Simulation summary

1. orthorhombic Ag [Pmm2], no spin: r2SCAN+rVV10 E_form 0.06 eV atom⁻¹
2. orthorhombic CoVB [Pnma]: GGA-PBEsol modulus of elasticity in shear 155 GPa, tensile modulus 395 GPa